First-principles data

Within HSE12s, Te replacing Se in Pd3Se4 (I4_1/amd, no. 141) (sublattice concentration 1/16) is found to have a density of states within about 0.4 eV of the Fermi energy of 0.348 states/eV per atom. Ca replacing Y in YMnNi4 (F-43m, no. 216) (sublattice concentration 1/4) was studied in r2SCAN meta-GGA, where its lattice parameter a equals 6.887 Å, its avg. dopant–NN distance (16 neighbors) equals 2.890 Å and its lattice volume change on a per-atom basis equals -0.038 %. Within DFT (PBEsol), a neutral Au monovacancy in Pd2AuSn (P4/mmm, no. 123) (relative to the pure elements, supercell of 32 atoms) is found to have a defect formation energy of 0.6 eV. A neutral Sc monovacancy in CaScS2 (R-3m, no. 166) (28 atoms per supercell) was studied in DFT (PBEsol), where its density of states within about 0.4 eV of the Fermi energy equals 0.330 states/eV per atom. Within r2SCAN meta-GGA, the (010) surface of Fe2Rh2Pt5 (Fmmm) (11.4 Å film) is found to have an E_vac − EF of 5.0 eV. Within r2SCAN meta-GGA, the Cs2CaClI3(010) surface (Immm, no. 71) (12.1 Å thick film) is found to have a valence band maximum below the vacuum level of 5.8 eV. Within DFT-LDA, ScNi5 (P6/mmm, no. 191) (remark: doubtful: the smearing may have much effect on the result) is found to have a largest local spin magnetic moment μ_spin of 0.000 μ_B. Within r2SCAN meta-GGA, Ca3Pt4Ga4 (I-42m, no. 121) is found to have a density of states within about 0.4 eV of the Fermi energy of 0.306 states/eV per atom. Within PET-OMat-S (machine-learned potential), Mn2Zr3S8 (C2/m) is found to have a V/N of 22 Å3/atom. A neutral Si vacancy (site 9 of 9) in Ge3Si13 (Pmm2) (32-atom cell) was studied in DFT (PBEsol), where its average outward relaxation of the first-neighbor shell around the defect equals -0.198 Å and its greatest distance moved by any host atom equals 0.388 Å. the ordered Mg0.5Cd0.25Zn0.25Te(11-20) surface (R3m, no. 160) (11.2 Å thick film) was studied in mBEEF, where its conduction band minimum below the vacuum level equals 3.5 eV. Zr3MoAl2N2 (P3m1, no. 156) was studied in PET-OMat-S (machine-learned potential), where its lowest optical phonon frequency at Γ (imaginary shown as negative) equals 73.59 cm-1. Within HSE06 hybrid DFT, the cesium potassium antimonide(110) surface (Fm-3m, no. 225) (12.1 Å thick film) is found to have a theoretical minimum direct band gap of 0.888 eV. Experimentally, CsK2Sb (cubic, AlCu2Mn type, Fm-3m) has a band gap of 1.0 eV (p-type). Within HISS, a neutral Te antisite on the Bi site in a sheet of SiBiTe3 (30 atoms per supercell) is found to have a conduction band minimum below the vacuum level of 4.1 eV. Within SOGGA11, neutral N in an interstitial position in TiIr2In (P4/mmm, no. 123) (relative to the pure elements, supercell of 32 atoms) (remark: doubtful: it includes the strain energy of another functional's geometry) is found to have a defect formation energy of 0.3 eV. the SrLaPt2P2(11-20) surface (P-3m1, no. 164) (8.3 Å thick film) was studied in MS-B86bl (remark: doubtful: it includes the strain energy of another functional's geometry), where its surface energy equals 1.1 J m-2.